Crystal & Space group & System & Theory & Result \\
\hline
Cs2Cu5Au13 & C2/m & (001) surface & PBE & specific surface energy 0.26 J m⁻² \\
Ac$_{2}$Pt & Pnma, No. 62 & - & r2SCAN & E$_{f}$ -0.84 eV per atom \\
Ge, doped with 10^18.1 cm⁻³ Al, grown at 650 °C with 10^−1 bar of hydrogen, annealed at 300 °C & - & - & VASP (PBEsol with hybrid band edges) & log₁₀(p/cm⁻³) 18.10 \\
HfO2: polar orthorhombic HfO2 with 1 C and 3 Si added, and 3 Hf removed, structure dd4fb5 & - & - & r2SCAN & total energy change from the initial state -1.66 eV \\